Simulation summary

At the r2SCAN+D3(BJ)-ATM level, Y2TaNbO8 (C2) shows a ΔEf of -3.54 eV per atom.
According to PBE+rVV10L, rhombohedral WSeTe (R3m, No. 160) (remark: doubtful: it includes the strain energy of another functional's geometry) has a ΔEf of -0.26 eV per atom.
According to DFT-LDA, PbSeO3 (P21/m) (remark: doubtful: it includes the strain energy of another functional's geometry) has a ΔEf of -1.23 eV per atom. When PbSeO3 (P21/m) is measured, the formation enthalpy is -537.6 kJ/mol (monoclinic, 298 K).
At the PBE+D3 level, rhombohedral GaInS3 (R3c, No. 161) (remark: doubtful: it includes the strain energy of another functional's geometry) shows a ΔEf of -0.67 eV per atom.
At the PET-OMat-S (machine-learned potential) level, orthorhombic Cu2Ni (Immm, No. 71) shows a ΔEf of 0.02 eV per atom.
At the SevenNet-l3i5 (machine-learned potential) level, orthorhombic NbTi2CN2 (Immm, No. 71) shows a ΔEf of -1.28 eV per atom.
At the PW91 level, hexagonal Cd4Te3Se (P63mc, No. 186) (remark: doubtful: it includes the strain energy of another functional's geometry) shows a ΔEf of -0.50 eV per atom.
According to GGA-PBE, rhombohedral RbCs3Br2I2 (R-3m, No. 166) (remark: doubtful: it includes the strain energy of another functional's geometry) has a ΔEf of -1.82 eV per atom.
At the RPBE level, monoclinic Ga4In2PSb5 (Pm, No. 6) (remark: doubtful: it includes the strain energy of another functional's geometry) shows a ΔEf of -0.19 eV per atom.
At the GGA-PBEsol level, orthorhombic Ti3SrBa2O9 (Amm2, No. 38) shows a ΔEf of -3.24 eV per atom.
At the PET-OMat-S (machine-learned potential) level, Fe7WNi2 (Amm2) shows a ΔEf of 0.03 eV per atom.
At the PBE+D3(BJ) level, a sheet of BiSbTe3 (R3m) (1 layer) shows a ΔEf of -0.08 eV per atom.
At the vdW-DF-C09 level, triclinic InAlSc6Y2N10 (P1, No. 1) (remark: doubtful: it includes the strain energy of another functional's geometry) shows a ΔEf of -2.00 eV per atom.
At the optB88-vdW level, monoclinic Sn3S2Se4 (Cm, No. 8) (remark: doubtful: it includes the strain energy of another functional's geometry) shows a ΔEf of -0.40 eV per atom.
At the r2SCAN meta-GGA level, triclinic Sn2SiGeSe8 (P-1, No. 2) (remark: doubtful: it includes the strain energy of another functional's geometry) shows a ΔEf of -0.11 eV per atom.
According to PET-MAD-S 1.6 (machine-learned potential), 9R-ZnS has a ΔEf of -1.02 eV per atom. As measured, ZnS (phase not stated) has a formation enthalpy of -205.02 kJ/mol, or -1.0624 eV/atom (298 K).